r2SCAN+D3(BJ) gives substitutional vanadium on the indium site in roquesite (copper indium sulfide) (1 out of 8) a substitutional energy of -0.50 eV.
DFT-PBEsol gives hexagonal ordered Ta$_{0.6}$Nb$_{0.4}$N (P$\bar{6}$m2) a formation energy of -1.33 eV per atom.
optB88-vdW gives hexagonal Sc$_2$Ni$_3$Zn(10$\bar{1}$0) (P6$_3$/mmc) (4.3 Å thick) a N(E) within ~0.2 eV of E$_F$ of 0.693 states/eV per atom.
hybrid DFT (HSE06) predicts that the (100) surface of Ca2Ag (I4/mcm) (14.8 Å film) (remark: doubtful: it includes the strain energy of another functional's geometry) has a surface energy γ of 0.65 J/m².
DFT (r2SCAN) gives hexagonal ScCoGe(10$\bar{1}$0) (P$\bar{6}$2m) (5.5 Å thick) (remark: doubtful: the cells may be in different spin or electronic states, so their differences needn't come from the stated change) a surface energy γ of 1.94 J/m².
DFT-PBEsol predicts that tetragonal LaPd$_4$Ge$_2$(001) (P4$_2$/mnm) (3.9 Å thick) has a surface energy γ of 1.49 J/m².
vdW-DF-C09 predicts that substitutional calcium on the barium site (CaBa) in laurionite-type BaHOI (1 out of 8) has a calculated width of the largest electronic gap close to E$_F$ of 3.869 eV and a calculated HOMO-LUMO gap of 3.869 eV.
DFT (r2SCAN) predicts that CaLa2Pt2 (P4/mbm) has a lattice parameter a of 8.040 Å and a lattice parameter c of 4.107 Å.